Simulation summary

1. Ba3NI3 [C2/m, #12]: hybrid DFT (HSE06) theoretical band gap 2.74 eV